Calculated properties

- Al1 Ga1 Ni1 [#216]: SevenNet-0 (machine-learned potential) longitudinal wave speed cL in a polycrystal 5.181 km s⁻¹, vt (polycrystal) 2.267 km s⁻¹, θD from elastic constants 309.2 K
- Cd2 Mg3 Te6 Zn1 [#1]: DFT (PBEsol) longitudinal wave speed cL in a polycrystal 3.484 km s⁻¹, vt (polycrystal) 1.698 km s⁻¹, θD from elastic constants 177.6 K